Compound	Space group	Case	Theory	N(E) within ~0.4 eV of E_F [states/eV per atom]
hexagonal WC	P-6m2	Si substituting for C, 25% Si	HSE12	0.152